Simulation summary

* m-hafnium oxide, scandium substitutional on hafnium paired with copper in an interstitial position (Sc(Hf)–Cu(i)), charge state -2: DFT (r2SCAN) net Bader charge of one hafnium atom located 4.0 Å from the centre of the defect 2.56 e, net Bader charge of one oxygen atom located 4.1 Å from the centre of the defect -1.36 e, net Bader charge of one oxygen atom located 5.5 Å from the centre of the defect -1.30 e, net Bader charge of one hafnium atom located 5.6 Å from the centre of the defect 2.63 e, net Bader charge of one hafnium atom located 5.9 Å from the centre of the defect 2.64 e